{"compound": "BaCaTaNbO6", "space_group": "F-43m", "system": "+3% uniaxial strain along [001]", "method": "DFT-HSE06", "calculated band gap [eV]": 0.0}
{"compound": "Ru3In2B2", "space_group": "Cmmm", "method": "DFT-r2SCAN", "density [g/cm³]": 10.04, "mean distance to the nearest neighbour [Å]": 2.351, "lattice constant a [Å]": 2.987, "lattice constant b [Å]": 21.04, "lattice constant c [Å]": 2.919, "mean distance from the In site to its 14 nearest neighbours [Å]": 2.960}
{"compound": "Y2Ru3Li", "space_group": "R-3m", "method": "PET-OMat-S (machine-learned potential)", "energy of formation [eV/atom]": -0.2}
{"compound": "La4PdAg3", "space_group": "Pmm2", "system": "-1.5% biaxial strain in the (001) plane", "method": "DFT-PBEsol", "density of states within about 0.2 eV of the Fermi level [states/eV per atom]": 0.990, "energy relative to the unstrained cell [meV/atom]": 1.896, "mean in-plane stress, positive in tension [GPa]": -0.779}
{"compound": "C13H10N4O5", "space_group": "C2", "system": "+1.5% biaxial strain in the (010) plane", "method": "HISS", "calculated smallest direct gap [eV]": 3.494}
{"compound": "Ca4GeTe2S3", "space_group": "C2", "system": "-2.4% uniaxial strain along [100]", "method": "DFT-r2SCAN", "calculated smallest direct gap [eV]": 2.191}
{"compound": "MgGa6Al", "space_group": "P4/mmm", "method": "r2SCAN+rVV10", "density of states within about 0.2 eV of the Fermi level [states/eV per atom]": 0.347}
{"compound": "MgLiCuGeSTe3", "space_group": "P1", "method": "r2SCANh", "calculated smallest direct gap [eV]": 1.509, "median energy of the optical transitions [eV]": 5.033}
{"compound": "SrIr2Si2", "space_group": "I4/mmm", "method": "HSEsol", "density of states within about 0.2 eV of the Fermi level [states/eV per atom]": 0.203}
{"compound": "Fe5Ga2Ge", "space_group": "I4/mmm", "method": "MACE-MPA-0 (machine-learned potential)", "lowest optical phonon at the zone centre (negative if imaginary) [cm⁻¹]": 93.56}
{"compound": "Ti2HfMoC4", "space_group": "C2/m", "system": "+0.75% biaxial strain in the (001) plane", "method": "DFT-PBEsol", "calculated band gap [eV]": 0.0}
{"compound": "Zr3Si2GeN8", "space_group": "Cm", "system": "at 10 GPa", "method": "DFT-PBEsol", "hole mass (harmonic mean over directions) [m_e]": 0.930}
{"compound": "Sn3GeSi2", "space_group": "C2221", "method": "PET-OMat-S (machine-learned potential)", "volume [Å³/atom]": 29}
{"compound": "HfTi2Cr2N5", "space_group": "R3m", "system": "+1.6% biaxial strain in the (0001) plane", "method": "DFT-HSE06", "net moment [μB/atom]": 0.5}
{"compound": "Hf2Ti2PdCu", "space_group": "Cmmm", "system": "-1.2% biaxial strain in the (001) plane", "method": "DFT-PBEsol", "volume [Å³/atom]": 17}
{"compound": "W5Al2C3", "space_group": "R-3m", "method": "DFT-r2SCAN", "lattice constant a [Å]": 3.023, "lattice constant c [Å]": 48.42, "density [g/cm³]": 13.12, "mean distance to the nearest neighbour [Å]": 2.252, "shortest distance from W to its first shell of neighbours [Å]": 2.103, "longest distance from W to its first shell of neighbours [Å]": 2.181}